First-principles data

Q: What does r2SCAN+rVV10 give for trigonal ZnGaAsTe (P-3m1, no. 164)?
A: The net magnetic moment is 0.0 μB/atom.

Task: estimate the HSEsol result for monoclinic ordered GeSe0.8S0.2 (C2/m, no. 12).
Answer: net magnetic moment 0.0 μB/atom

Task: estimate the DFT-r2SCAN result for cubic Ti4Pt4Ge3Sb (P-43m, no. 215) (remark: the magnetic order is undecided).
Answer: net magnetic moment 0.1 μB/atom

Q: What does DFT-r2SCAN give for orthorhombic LaPd2Ge (Pnma, no. 62)?
A: The net magnetic moment is 0.0 μB/atom.

Task: estimate the DFT-r2SCAN result for monoclinic HfTaNbC3 (C2/c, no. 15).
Answer: net magnetic moment 0.0 μB/atom

Q: What does r2SCAN+rVV10 give for tetragonal CsPtGa4Sn2 (P4/mmm, no. 123)?
A: The net magnetic moment is 0.0 μB/atom.

Task: estimate the r2SCAN+rVV10 result for tetragonal LiMg2Al5Te10 (I-4, no. 82).
Answer: net magnetic moment 0.0 μB/atom

Task: estimate the DFT-r2SCAN result for rhombohedral Ni7Pt25 (R-3m, no. 166) (remark: the magnetic order is undecided).
Answer: net magnetic moment 0.4 μB/atom